Calculated properties

Task: estimate the transition-state theory on PBEsol with r2SCAN+rVV10's prefactor result for a single Cu adatom at a B step (with a triangular microfacet), with In in every second site of its edge, of Cu(111) (remark: the same calculation in r2SCAN+rVV10 missed its lab check on barriers; the adatom is metastable, as it's lower once it enters or rearranges the surface; the added element's arrangement is assumed; only a scale, as the barrier is under 3 kT).
Answer: single-path rate of terrace migration by hopping at 25 °C 2.6e+11 s⁻¹, single-path rate of terrace migration by hopping at 100 °C 3.9e+11 s⁻¹, single-path rate of terrace migration by hopping at 250 °C 6.2e+11 s⁻¹ and single-path rate of terrace migration by hopping at 400 °C 8.1e+11 s⁻¹